First-principles data

Crystal	Space group	System	Functional	Remark	Result
Sr2PbO4	Pbam	(101) surface	r2SCAN	-	surface formation energy 0.84 J m-2
Bi1 Li3 O5 Si1	Pna2$_1$, #33	-	r2SCAN	-	magnetic moment per atom 0.00 μ_B/atom
Co5 Ga6	Immm, #71	(123) surface, non-spin-polarized	PBEsol	-	surface formation energy 1.68 J m-2
S1 Sc2 Si1	R$\bar{3}$m, #166	(10$\bar{1}$4) surface	RPBE	-	H adsorption energy (RPBE) -0.12 eV; O adsorption energy (RPBE) -1.24 eV; DFT-RPBE ΔΔE_ads(H − O) 1.12 eV
Zn2SnO4	P4322	-	r2SCAN	-	magnetic moment per atom 0.00 μ_B/atom
CeRh3	Pm-3m	-	r2SCAN	-	bulk modulus B$_0$ 186 GPa
In4 Pt4 Sr3	Immm, #71	(110) surface	r2SCAN	-	vacuum work function 2.77 eV
ordered AgIn$_{0.5}$Al$_{0.5}$Se$_{0.5}$S$_{1.5}$	P1, #1	-	r2SCAN	-	magnetic moment per atom 0.00 μ_B/atom
Ce1 Mg1 Ni4	F$\bar{4}$3m, #216	(100) surface	r2SCAN	-	r²SCAN adsorption energy of H -0.80 eV; r²SCAN adsorption energy of S -2.99 eV; difference in adsorption energies (H minus S) at the r²SCAN level 2.19 eV
Co5 La1 P3	Cmcm, #63	-	r2SCAN	-	bulk modulus B$_0$ 174 GPa
BiSc3Te2	Cmcm	(100) surface	PBEsol	-	surface formation energy 0.83 J m-2
Heusler Fe$_2$TiAl	-	-	r2SCAN	-	heat of formation -0.26 eV per atom
Al47 Ru1 Sc16	I4/mmm, #139	(101) surface	r2SCAN	-	surface formation energy 1.40 J m-2
Au2 Pt1 Sn4	R$\bar{3}$m, #166	-	r2SCAN+rVV10	-	shear modulus 11 GPa; E 30 GPa
Be15FeO16	Cm	-	r2SCAN	without LO-TO splitting	top zone-centre optical mode 957 1/cm
Cu3Au-type MnPd$_3$	-	(221) surface	r2SCAN	-	vacuum work function 4.59 eV
Al6 Ta1 Ti1	P4/mmm, #123	-	r2SCAN	-	magnetic moment per atom 0.00 μ_B/atom
Al2 Cu1 Mg28 Na1 O32	Cmmm, #65	-	r2SCANh	-	heat of formation -2.90 eV per atom
Cr1 Nb1 O6 Ti1	Pc, #7	(010) surface	r2SCAN+U+rVV10	-	surface formation energy 1.49 J m-2
Al3 C5 Hf3	P6$_3$/mmc, #194	-	r2SCAN	-	V/N 11.9 A^3/atom
K2SnBi	Pbcm	(100) surface	r2SCAN+rVV10	-	surface formation energy 0.39 J m-2
Ir2 Nb1 Ti1	P4/mmm, #123	(212) surface	r2SCAN	-	surface formation energy 2.32 J m-2
cubic double perovskite Ba$_2$ScTaO$_6$	-	(100) surface	r2SCAN	-	surface formation energy 1.23 J m-2
Al1 O6 Ta2	P4$_2$/mnm, #136	-	HSE06	-	calculated smallest valence-to-conduction band separation at the same k-point 1.54 eV; calculated energy gap including spin-orbit interaction 1.44 eV